Crystal	Method	Calculated energy gap [eV]
half-Heusler ZrCoBi	HSE06	1.31